La2Pd2Ge (C2/c, No. 15) was studied in r2SCAN, where its plasma frequency equals 1.50 eV, its root-mean-square Fermi velocity equals 2.98 ×10⁵ m/s, its ρ·λ equals 71.7 ×10⁻¹⁶ Ω m², its ω_p,min equals 1.02 eV, its maximum plasma frequency equals 1.91 eV and its ρλ product along the best axis equals 46.8 ×10⁻¹⁶ Ω m². SrCaCu4 (Immm, No. 71) was studied in r2SCAN, where its spectral width of the hyperbolic regime equals 0.00 eV and its average imaginary part of the interband relative permittivity (800–2500 nm) equals 19. Sc2Co (I4/mmm) was studied in r2SCAN, where its imaginary part of the interband dielectric function at 0.5 eV equals 19, its imaginary part of the interband dielectric function at 0.75 eV equals 26, its imaginary part of the interband dielectric function at 1 eV equals 22, its imaginary part of the interband dielectric function at 1.25 eV equals 20, its imaginary part of the interband dielectric function at 1.5 eV equals 23 and its imaginary part of the interband dielectric function at 2 eV equals 19. Within r2SCAN+rVV10, Rb2PbZrSe4 (P2/m, No. 10) is found to have a NN Zr–Se separation of 2.69 Å, a NN Pb–Se separation of 3.01 Å and a NN Rb–Se separation of 3.29 Å.